AlGeO3 [P-31m] by hybrid DFT (HSE06) => computed E_g^dir 5.060 eV
ordered Sc0.5Al0.5N [R3m], at 16 GPa by hybrid DFT (HSE06) => computed E_g^dir 4.490 eV
CaSr3S4 [P4/mmm], +3% biaxial strain in the (100) plane, other dimensions held by DFT (r2SCAN) => computed E_g^dir 2.931 eV
CsAu [Cmcm] by WC => computed E_g^dir 0.220 eV
Al1 Bi1 O4 [Cmcm] by SCAN0 => computed E_g^dir 2.873 eV
ordered In0.25Al0.75P [R3m], on the lattice of InAl3As4 by GW (G₀W₀@PBEsol) => computed E_g^dir 2.047 eV
GaAlN2 [P-4m2], +0.8% biaxial strain in the (001) plane by DFT (r2SCAN) => computed E_g^dir 3.215 eV
N2 O1 Ti2 [I4/mmm] by DFT (PBEsol) => computed E_g^dir 0.951 eV
Al1 Mg2 O8 Sc3 [R-3m] by DFT (PBEsol) => computed E_g^dir 4.236 eV
Mg3Cd3S4Te2 [P3m1] by hybrid DFT (HSE06) => computed E_g^dir 1.362 eV, hole effective mass (harmonic mean over directions) 0.485 m0
Au1 C2 Rb1 [P4/mmm], -1.5% uniaxial strain along [001] by hybrid DFT (HSE06) => computed E_g^dir 2.969 eV
diphosphorus trisulfide (P2S3) [Pnma] by r2SCAN+D3(BJ) => computed E_g^dir 1.046 eV